Calculated properties

trigonal SrAg2S2 (P-3m1) | DFT-r2SCAN | one-dimensional r.m.s. amplitude of vibration of silver atoms at 0 K 0.052 Å | one-dimensional r.m.s. amplitude of vibration of strontium atoms at 0 K 0.043 Å | one-dimensional r.m.s. amplitude of vibration of sulfur atoms at 0 K 0.053 Å
Gd7YO12 (I212121) | DFT-r2SCAN | percentage change in lattice constant a for a volume change of 1% 0.33 | percentage b-axis strain at 1% volumetric strain 0.34 | percentage change in lattice constant c for a volume change of 1% 0.33
CaCoSi4O10 (Ccce) | r2SCAN+U | maximum phonon frequency 1288 1/cm | arithmetic mean of the phonon frequencies 496 1/cm | Debye characteristic temperature from the first moment of the phonon spectrum 951 K | largest frequency gap in the phonon band structure 174 1/cm | zero-point vibrational energy (ZPVE) 92.2 meV/atom | mass-specific isochoric heat capacity at 298 K 0.696 kJ/(kg K)
rhombohedral Ag3BiS3 (R3c) | r2SCAN + spin-orbit coupling (remark: The undoped crystal's own electrons and holes change the coefficient by 10 μV/K or more up to 10¹⁸ per cm³ at 900 K, and the second set's often at heavier doping and lower temperature too. Those values hang on the gap, and on giving electrons and holes the same relaxation time. r2SCAN usually makes a gap too narrow. HSE06 gives these bands a gap of 1.28 eV) | S_undoped(600 K) 133 uV/K | S_undoped(900 K) 138 uV/K